DFT results

r2SCAN+rVV10 gives La2Os2Cl (P6_3/mmc) an absorption of a small sphere in water (400 to 700 nm) of 13 μm²/μm³ and an absorption of a small sphere in water (700 to 1350 nm) of 6.8 μm²/μm³.
r²SCAN predicts that Y2Au2Ga3 (C2/m) has an absorption of a small sphere in water (400 to 700 nm) of 17 μm²/μm³ and an absorption of a small sphere in water (700 to 1350 nm) of 5.2 μm²/μm³.
r2SCAN+rVV10 predicts that CuSnTe2 (P2/m) has an absorption of a small sphere in water (400 to 700 nm) of 11 μm²/μm³ and an absorption of a small sphere in water (700 to 1350 nm) of 5.7 μm²/μm³.
r²SCAN predicts that Cu3AsSe2S2 (C2) has an absorption of a small sphere in water (400 to 700 nm) of 11 μm²/μm³ and an absorption of a small sphere in water (700 to 1350 nm) of 7.6 μm²/μm³.
r²SCAN gives Pd4Pt4Sb (I4/mmm) an absorption of a small sphere in water (400 to 700 nm) of 15 μm²/μm³ and an absorption of a small sphere in water (700 to 1350 nm) of 3.3 μm²/μm³.
r²SCAN gives Au4In (P21/c) an absorption of a small sphere in water (400 to 700 nm) of 20 μm²/μm³ and an absorption of a small sphere in water (700 to 1350 nm) of 3.5 μm²/μm³.
r2SCAN+rVV10 predicts that Sn4Bi3 (R-3m) has an absorption of a small sphere in water (400 to 700 nm) of 3.0 μm²/μm³ and an absorption of a small sphere in water (700 to 1350 nm) of 0.74 μm²/μm³.
r²SCAN predicts that Mg8IrPd2 (Immm) has an absorption of a small sphere in water (400 to 700 nm) of 22 μm²/μm³ and an absorption of a small sphere in water (700 to 1350 nm) of 4.0 μm²/μm³.
r²SCAN predicts that CuAmOS (P4/nmm) has an absorption of a small sphere in water (400 to 700 nm) of 3.3 μm²/μm³ and an absorption of a small sphere in water (700 to 1350 nm) of 4.2 μm²/μm³.
r²SCAN gives MgNi6ZnN2 (Fm-3m) an absorption of a small sphere in water (400 to 700 nm) of 17 μm²/μm³ and an absorption of a small sphere in water (700 to 1350 nm) of 9.8 μm²/μm³.
r2SCAN+rVV10 predicts that Ag3ZrBr2Cl6 (C2/m) has an absorption of a small sphere in water (400 to 700 nm) of 4.9 μm²/μm³ and an absorption of a small sphere in water (700 to 1350 nm) of 5.1 μm²/μm³.
r²SCAN predicts that Mg2IrAg (P4/mmm) has an absorption of a small sphere in water (400 to 700 nm) of 21 μm²/μm³ and an absorption of a small sphere in water (700 to 1350 nm) of 4.0 μm²/μm³.